Calculated properties

| Crystal | Space group | Functional | Superconducting critical temperature from the anisotropic Eliashberg equations with spin-orbit interaction [K] |
|---|---|---|---|
| L12 Pt3Pb | Pm-3m | anisotropic Eliashberg theory in PBEsol, with spin-orbit coupling | 0.0 |